DFT results

Formula	Case	Functional	Remark	¹¹⁵In HFC tensor principal value closest to zero [MHz]	Intermediate-magnitude principal value of the ¹¹⁵In hyperfine tensor [MHz]	Principal ¹¹⁵In hyperfine coupling constant of largest magnitude [MHz]
indium monophosphide	defect pair of In-site Si and P-site O, charge +1, spin 1/2, about Cs symmetry, nucleus: In with 3 P at 2.54 to 2.56 Å, with the most spin, mean of 2 alike	HSE06 hybrid DFT	this charge is never the stable one; the isotropic part lacks core polarization	845	851	1053